Computed values

| crystal | space group | case | method | remark | result |
|---|---|---|---|---|---|
| bixbyite In2O3 | Ia-3 | Be on In's site, on the In site with 6 O neighbours at a mean 2.19 Å, net spin 1 μB at charge 0 and 0 μB at charge -1 | DFT-r2SCAN | the same atoms are lower as another defect; such values missed their lab check | effective vibrational energy ħΩ of the charge 0 state along the 0/-1 configuration coordinate 25 meV; relaxation energy in charge state -1, from the equilibrium geometry of charge state 0 0.91 eV; S (q = -1, from the q = 0 geometry) 24; effective vibrational energy ħΩ of the charge -1 state along the 0/-1 configuration coordinate 33 meV |
| ferroelectric orthorhombic HfO2 | - | Ti_Hf center, spin state with total moment 1 μB for defect charge +1 and 0 μB for defect charge 0 | DD-r2SCAN | the same atoms are lower as another defect; such values missed their lab check | effective vibrational energy ħΩ of the charge +1 state along the +1/0 configuration coordinate 28 meV; relaxation energy in charge state 0, from the equilibrium geometry of charge state +1 1.40 eV; S (q = 0, from the q = +1 geometry) 40; effective vibrational energy ħΩ of the charge 0 state along the +1/0 configuration coordinate 30 meV; PL band width W(0 K) for electron capture by the +1 state 0.55 eV |
| wurtzite ZnO | P63mc | interstitial N, net spin 1 μB at charge +2 and 2 μB at charge +1, in a metastable form at charge +2 | HISS | one charge is never the lowest (negative U); such values missed their lab check | effective vibrational energy ħΩ of the charge +2 state along the +2/+1 configuration coordinate 25 meV; relaxation energy in charge state +1, from the equilibrium geometry of charge state +2 1.60 eV; S (q = +1, from the q = +2 geometry) 54; effective vibrational energy ħΩ of the charge +1 state along the +2/+1 configuration coordinate 27 meV; PL band width W(0 K) for electron capture by the +2 state 0.53 eV |
| zinc-blende InP | F-43m | vacancy of In, net spin 2 μB at charge -1 and 1 μB at charge -2 | DD-r2SCAN | the same atoms are lower as another defect; the spin is unsure; such values missed their lab check | effective vibrational energy ħΩ of the charge -1 state along the -1/-2 configuration coordinate 11 meV; relaxation energy in charge state -2, from the equilibrium geometry of charge state -1 0.37 eV; S (q = -2, from the q = -1 geometry) 28; effective vibrational energy ħΩ of the charge -2 state along the -1/-2 configuration coordinate 13 meV |